DFT results

We ran rSCAN on the point defect Sn_{Si} in AlNaSi (Cmme) (-1% biaxial strain in the (110) plane, 1/8 doping) and found that its density of states within about 0.4 eV of the Fermi energy is 0.118 states/eV per atom.
We ran revPBE on W substituting for Ti in ZrTiPb2 (Pmma) (12.5% W) and found that its density of states within about 0.4 eV of the Fermi energy is 0.669 states/eV per atom.
We ran vdW-DF-cx on Sb4P3Cl3 (Pm) and found that its density of states within about 0.4 eV of the Fermi energy is 0.167 states/eV per atom.
We ran WC on YIrAl (Imma) and found that its density of states within about 0.4 eV of the Fermi energy is 0.629 states/eV per atom.
When NiSi2 (Fm-3m) is calculated with MS2, the density of states within about 0.4 eV of the Fermi energy is 0.285 states/eV per atom.
We ran DFT (PBEsol) on the neutral point defect V_{W} in ordered W0.5Mo0.5Si2 (Cmme) (36-atom supercell) and found that its density of states within about 0.4 eV of the Fermi energy is 0.126 states/eV per atom.
When LaRu2Al2B (P4/mmm) is calculated with DFT (PBEsol), the density of states within about 0.4 eV of the Fermi energy is 0.410 states/eV per atom.
We ran DFT (PBE) on the point defect Se_{O} in In2La6CO (P4/mmm) (substituted fraction x = 1/4) and found that its density of states within about 0.4 eV of the Fermi energy is 0.681 states/eV per atom.